Calculated properties

1. InGaAl4N6 (space group Cm): PBE+D3 energy of mixing ΔE_mix (reference states: GaAl2N3 and InAl2N3, both in space group Cm) 17.56 meV atom⁻¹